Calculated properties

In the lab, CaMoO4 (I41/a) shows a formation enthalpy of -1544.6 kJ/mol (298 K). At the hybrid DFT (HSE06) level, CaMoO4 (Cmcm) (remark: doubtful: it includes the strain energy of another functional's geometry) shows a formation enthalpy of -2.48 eV atom⁻¹.

According to AM05, ordered Cs0.25Li0.75Br (Pm-3m) has a formation enthalpy of -1.51 eV atom⁻¹.

At the PET-OMat-S (machine-learned potential) level, Ga4LaBa (P6/mmm) shows a formation enthalpy of -0.58 eV atom⁻¹.

According to MACE-MPA-0 (machine-learned potential), GaScLi2Te4 (I-4) has a formation enthalpy of -0.83 eV atom⁻¹.

According to DFT (LDA), ZnPbS2 (Pmn2_1) has a formation enthalpy of -0.57 eV atom⁻¹.

At the MACE-MPA-0 (machine-learned potential) level, La2InGe3Al4 (Amm2) shows a formation enthalpy of -0.36 eV atom⁻¹.

According to DFT (PBEsol), GeSi4C5 (Imm2) has a formation enthalpy of -0.14 eV atom⁻¹.

At the MS0 level, TaNi5Al4 (P4/mmm) shows a formation enthalpy of -0.60 eV atom⁻¹.

At the rSCAN level, La2GeTiO6 (R-3) (remark: doubtful: it includes the strain energy of another functional's geometry) shows a formation enthalpy of -3.06 eV atom⁻¹.

According to DFT (LDA), Pd2Y2Ge (Immm) (remark: doubtful: it includes the strain energy of another functional's geometry) has a formation enthalpy of -0.91 eV atom⁻¹.

At the SevenNet-l3i5 (machine-learned potential) level, AlTi5 (Cmmm) shows a formation enthalpy of -0.19 eV atom⁻¹.

At the DFT (PBEsol) level, NiRuTaW (Pmmm) shows a formation enthalpy of -0.12 eV atom⁻¹.